* Au₆In (space group C2/m): r²SCAN+SOC DOS near EF (about ±0.4 eV) 0.285 states/eV per atom
* SnGeSi₄ (space group P3m1), uniaxial strain ∥ [0001]: +1.6%: PBEsol+SOC DOS near EF (about ±0.4 eV) 0.115 states/eV per atom
* VFeIrNi (space group P1̄): PBEsol (remark: doubtful) DOS near EF (about ±0.4 eV) 0.733 states/eV per atom, degree of spin polarisation around EF -25.99 %, maximum atom-resolved spin moment 1.974 μ_B
* Ti3W2Si2C7 (space group R3m): mTASK DOS near EF (about ±0.4 eV) 0.224 states/eV per atom
* Zr₄V₃CrGe₄ (space group C2/m), under an applied pressure of 10 GPa: optPBE-vdW DOS near EF (about ±0.4 eV) 0.515 states/eV per atom
* Bi4Te3O4 (space group Amm2): SCAN+rVV10 DOS near EF (about ±0.4 eV) 0.177 states/eV per atom
* Ru4Al3Sn (space group Im-3m): r2SCAN DOS near EF (about ±0.4 eV) 0.663 states/eV per atom, Voigt–Reuss–Hill shear modulus 115.2 GPa, isotropic Young's modulus in the Voigt–Reuss–Hill (VRH) scheme 294.3 GPa, maximum phonon frequency at Γ (simulation cell) 326.1 1/cm, formation energy referenced to the Pm3̄m phases of RuAl and RuSn 5.053 meV per atom, ν (Hill average) 0.277
* CuPb₂As₃ (space group Cc), -1.5% equibiaxial strain in (010): r2SCAN DOS near EF (about ±0.4 eV) 0.216 states/eV per atom, ΔE vs. the undeformed cell 3.885 meV per atom, direction-averaged in-plane stress σip (positive for tension) -1.496 GPa
* ordered ScTiSi₀.₇₅Ge₀.₂₅ (space group I4mm): LDA DOS near EF (about ±0.4 eV) 0.942 states/eV per atom
* RhCu₂In (space group Cmmm): HSE06 DOS near EF (about ±0.4 eV) 0.192 states/eV per atom
* VSe₂ (space group R3̄m): rVV10 DOS near EF (about ±0.4 eV) 0.688 states/eV per atom, degree of spin polarisation around EF 23.17 %, maximum atom-resolved spin moment 0.809 μ_B
* ordered Pt₅Si₀.₅Ge₀.₅ (space group P1̄): HSE06 (remark: doubtful: the cells may differ in a second way, such as a distortion that only some of them made, so their differences needn't come from the stated change) DOS near EF (about ±0.4 eV) 0.573 states/eV per atom